Computed values

monoclinic zirconium dioxide in #14, complex of hafnium on the zirconium site and lanthanum on the zirconium site, charge 0, spin 1/2, about C1 symmetry, nucleus: La with 7 O at 2.25 to 2.45 Å, part of the defect, 2.38 Å from the atom with the most spin by DD-PBE0 on HSE06 geometries (remark: a lower, rearranged state exists) => net spin on the atom (in its Voronoi cell) 0.022 electrons
ruthenium metal (Ru) in #194, cleavage fracture on a (0001) plane decorated with In_Ru substitutional defects, In coverage 3.95 atoms nm⁻² or 1 per 4 primitive 1×1 cells, no net cell charge, cleavage through a 2.13 Å interlayer gap by r2SCAN (remark: not checked against measurements; r2SCAN probably overstates the clean faces' magnetism) => change in the rigid work of separation per In atom (from the pure crystal's) -1.87 eV, peak traction (in rigid separation) 32.4 GPa, relative change in the peak traction (from the pure crystal's) -18.1 %
α-cristobalite SiO2 (101), 4.9 OCH3 nm⁻², one impact of a neutral 25 eV Ar atom, normal incidence (θ = 0°), target point 0.1 Å from the highest Si atom, passing 1.24 Å from H 1.9 Å above the top and 1.33 Å from C 0.8 Å above the top, slab held at 0 K, depth below the uppermost host atom (negative values above it) by r²SCAN molecular dynamics (remark: the total energy wasn't well conserved; one trajectory, not a mean) => kinetic energy of the slab (at 1.2 fs) 0.00 eV, kinetic energy of the slab (at 7.1 fs) 0.00 eV, kinetic energy of the slab (at 13 fs) 0.04 eV, kinetic energy of the slab (at 19 fs) 0.58 eV, kinetic energy of the slab (at 25.2 fs) 2.23 eV, kinetic energy of the slab (at 33 fs) 5.53 eV
(10-10) face of AlN with one F adsorbed on each topmost Al site and one H on each topmost N site, etch step *Al + *NH + HF(g) + NH3(g) → *Al-F + *NH-H + NH3(g) (HF splitting its H-F bond over Al and NH, with NH3 as the proton's relay), in-plane cell area of 0.93 nm² by r²SCAN+rVV10 (remark: the product has a lower form) => highest occupied level of the slab (after the step, with any gaseous product gone, relative to vacuum) -8.78 eV, lowest unoccupied level of the slab (after the step, with any gaseous product gone, relative to vacuum) -3.52 eV, change in the cell's outward dipole (after the step, with any gaseous product gone, from the surface before the step) -0.12 e Å